First-principles data

| compound | functional | Hf-N distance in the transition state (breaking bond) [Å] | magnitude of the transition state's imaginary frequency (rigid slab) [cm-1] | net Bader charge on the adsorbate in the transition state [e] | zero-point correction to the forward barrier [eV] |
|---|---|---|---|---|---|
| decomposition of adsorbed Hf(NH₃)Br to adsorbed HfBr and adsorbed NH₃ on Hf/N-terminated HfN(100) | rev-vdW-DF2 | 3.71 | 193 | -0.21 | -0.04 |